First-principles data

crystal, symmetry, system, theory, remark, combined contribution of all hafnium atoms to the net spin magnetisation [electrons], combined contribution of all oxygen atoms to the net spin magnetisation [electrons], combined contribution of all tantalum atoms to the net spin magnetisation [electrons], combined contribution of all zirconium atoms to the net spin magnetisation [electrons]
hafnium oxide, Pca2₁, "(Ta_{Hf}–Zr_{Hf}) defect complex, charge state 0, total spin 1/2, approximate point group C1", PBEsol on HSE06 geometries, the electron may be partly the host's own, 0.10, 0.26, 0.58, 0.05